third transition state in the aqueous cleavage of the In-O bond of In(OH)2(H2O)-OGa(OH)2(H2O) (a cluster model of an oxide of In, Ga, Zn or Sn, such as IGZO or ITO) by H2O2 (keeping its O-O bond), 3 further explicit waters, etchant at 1 mol/L, a path on which the metal first binds the new group; at this point: In-O breaks / ωB97M-V/SMD//B3LYP-D4 / WBI of the In–O bond to the leaving group: 0.05 / IAO net charge q(In) of the central atom: 1.59 e / IAO charge on the leaving O: -0.87 e
the intermediate in the aqueous cleavage of the In-O bond of In(OH)2(H2O)-OZn(OH)(H2O)2 (a cluster model of an oxide of In, Ga, Zn or Sn, such as IGZO or ITO) by F⁻, 3 further explicit waters, etchant at 1 mol/L, a path on which the metal first binds the new group; at this point: with the bond whole and a new group other than water on the metal / ωB97M-V/SMD//B3LYP-D4 / WBI of the In–O bond to the leaving group: 0.42 / IAO net charge q(In) of the central atom: 1.56 e / IAO charge on the leaving O: -1.05 e / Wiberg bond index of the newly formed In–F bond: 0.31